Relaxed structures from a DFT study of a Si dangling bond (backed by two Si and one Ge) near the interface of SiO2 on Si0.5Ge0.5(001) strained to Si

They can include metastable forms and reference structures, such as a clean host or a free molecule. Learned potentials proposed many of the starting structures, and made any amorphous part.

A reaction's end (Ge44H8NO69Si89, net moment 1 μB), relaxed in HSE06:
211
Lattice="10.8886 0 0 0 10.8886 0 0.5626 0.159 30.5215" pbc="T T T"
O 8.334 2.563 0.241
Si 3.701 9.439 0.264
Si 1.611 7.088 0.544
Si 4.409 4.175 0.625
H 4.97 8.739 0.593
Si 1.355 1.225 0.73
Si 7.196 1.484 0.762
Si 9.422 3.669 0.813
Si 7.587 7.345 0.786
Si 9.191 9.117 0.812
Si 2.798 5.427 1.831
Si 8.335 5.431 1.955
Ge 0.152 8.214 2.017
Si 2.833 10.817 1.989
Ge 5.706 2.804 2.058
Si 8.26 10.813 2.136
Ge 0.114 2.597 2.181
Ge 5.957 7.98 2.345
Ge 4.227 1.358 3.346
Si 1.544 4.087 3.373
Ge 4.176 6.719 3.357
Ge 9.691 6.765 3.431
Si 1.527 9.524 3.449
Si 7.033 4.148 3.472
Ge 9.618 1.251 3.572
Si 7.003 9.581 3.648
Si 2.896 2.75 4.771
Ge 0.181 5.384 4.845
Si 2.896 8.169 4.782
Si 8.328 2.758 4.866
Ge 5.564 5.397 4.857
Si 8.387 8.177 4.886
Ge 0.161 10.789 4.931
Ge 5.539 10.912 4.908
Ge 1.56 1.375 6.221
Ge 1.586 6.791 6.228
Ge 6.983 6.809 6.238
Si 4.176 9.504 6.245
Ge 6.987 1.392 6.278
Si 4.21 4.038 6.255
Si 9.677 4.059 6.262
Si 9.687 9.463 6.341
Si 2.89 5.394 7.647
Si 8.315 5.395 7.628
Si 2.852 10.849 7.635
Ge 0.172 2.733 7.668
Ge 5.605 2.756 7.689
Ge 0.211 8.148 7.692
Ge 5.596 8.203 7.652
Si 8.319 10.85 7.659
Ge 4.195 1.341 9.032
Ge 9.666 6.753 9.042
Ge 9.652 1.343 9.078
Si 1.562 4.067 9.061
Si 7.006 4.089 9.076
Ge 4.216 6.795 9.067
Si 1.552 9.523 9.078
Si 6.971 9.539 9.064
Si 8.317 8.16 10.401
Si 2.901 2.735 10.452
Si 8.322 2.747 10.484
Ge 5.62 5.412 10.48
Ge 11.049 5.37 10.462
Si 2.883 8.199 10.473
Ge 11.043 10.834 10.485
Ge 5.57 10.877 10.46
Si 9.609 9.473 11.82
Ge 1.579 1.349 11.861
Ge 6.927 1.397 11.883
Si 4.234 4.064 11.868
Si 9.677 4.058 11.892
Ge 1.552 6.772 11.854
Ge 7.023 6.81 11.875
Si 4.191 9.562 11.873
Ge 10.967 8.112 13.214
Ge 5.603 8.237 13.21
Si 8.232 10.792 13.174
Ge 11.083 2.719 13.266
Si 2.925 5.404 13.254
Si 8.355 5.408 13.288
Si 2.88 10.879 13.328
Ge 5.57 2.79 13.376
Ge 9.616 1.239 14.497
Si 1.605 4.069 14.647
Ge 4.279 6.841 14.626
Si 1.47 9.439 14.557
Si 7.029 4.145 14.74
Si 6.926 9.534 14.675
Ge 4.182 1.389 14.826
Ge 9.646 6.776 14.762
Si 10.944 10.715 15.857
Si 8.383 2.652 15.95
Si 2.811 8.159 15.964
Ge 11.141 5.38 16.076
Ge 5.83 5.707 16.121
Si 8.263 8.227 16.084
Si 3.027 2.99 16.214
Ge 5.629 10.881 16.176
O 1.084 0.877 16.575
Si 10.085 3.606 17.224
Si 4.24 4.593 17.35
Si 3.983 9.597 17.349
Si 7.33 1.164 17.411
Si 1.839 6.568 17.386
Si 9.442 9.746 17.355
Si 0.808 2.002 17.705
O 2.3 2.65 17.698
Ge 6.944 7.178 17.785
O 3.078 5.627 17.897
O 8.424 10.926 17.898
H 3.067 10.55 18.032
O 5.031 3.966 18.625
H 9.645 4.009 18.57
O 6.83 2.017 18.709
O 1.111 7.19 18.7
O 10.006 8.945 18.67
Si 5.327 8.551 18.891
O 11.221 1.22 19.035
Si 6.336 3.401 19.38
O 7.554 4.478 19.434
Si 10.646 7.662 19.431
O 9.601 6.413 19.477
Si 8.022 6.027 19.665
O 5.922 9.846 19.727
O 4.732 7.537 20.041
Si 10.932 1.252 20.618
O 5.856 3.094 20.874
O 11.063 8.151 20.913
O 9.341 1.194 20.974
O 0.68 2.618 21.16
O 7.753 6.336 21.25
Si 5.637 10.409 21.222
O 0.708 10.793 21.235
O 4.644 0.788 21.288
O 3.267 2.978 21.513
Si 4.555 7.678 21.648
Si 4.72 2.342 21.732
O 7.043 10.899 21.817
O 1.598 4.974 21.903
Si 10.936 9.452 21.859
O 3.035 7.281 22.017
Si 8.598 0.26 22.08
Si 1.79 3.356 22.06
O 4.937 9.203 22.055
O 9.354 9.721 22.09
O 5.519 6.678 22.46
Si 7.014 6.126 22.681
Si 2.317 6.084 22.832
O 6.985 4.57 23.142
O 5.224 2.526 23.26
O 0.767 9.176 23.266
O 8.742 0.964 23.517
O 1.524 2.825 23.557
O 3.455 5.263 23.634
O 1.296 6.701 23.914
O 7.685 6.987 23.879
Si 6.21 3.504 24.094
H 1.973 3.229 24.304
Si 0.634 8.077 24.435
O 9.985 7.794 24.758
O 7.233 2.575 24.925
Si 8.101 1.213 24.966
O 5.33 4.342 25.161
Si 3.916 5.108 25.163
Si 8.558 7.251 25.212
O 7.182 10.82 25.383
O 2.742 4.188 25.807
O 4.043 6.563 25.832
O 1.338 8.628 25.757
O 9.338 1.407 25.985
O 8.727 5.848 26.014
O 5.401 8.855 26.114
O 7.916 8.392 26.19
H 2.759 10.646 26.322
Si 6.828 9.589 26.376
O 0.795 2.614 26.649
Si 4.528 7.701 26.868
Si 2.111 9.463 26.898
Si 10.176 2.198 27.107
Si 2.024 3.555 27.106
O 9.404 3.593 27.406
Si 8.937 5.144 27.455
O 3.237 8.444 27.496
O 3.124 2.67 27.884
O 5.129 4.402 27.939
O 6.779 10.235 27.877
O 1.536 4.782 28.024
O 5.422 6.973 28.008
O 1.057 9.939 28.03
O 5.532 1.72 28.118
O 7.538 5.194 28.23
O 10.088 6.004 28.241
O 10.323 1.161 28.35
Si 4.589 2.985 28.488
Si 6.035 5.599 28.63
Si 6.025 0.378 28.883
Si 11.393 5.468 29.049
H 8.256 7.748 28.995
Si 11.032 10.773 29.069
O 4.702 10.532 29.5
H 6.799 8.209 29.554
N 7.538 7.529 29.675
O 9.953 9.763 29.75
O 1.292 6.646 29.817
O 7.064 0.832 30.038
O 4.495 3.165 30.095
O 10.874 4.341 30.069
O 5.761 5.45 30.231
O 1.025 0.382 30.317
H 2.57 2.316 30.34
O 3.192 8.399 30.466
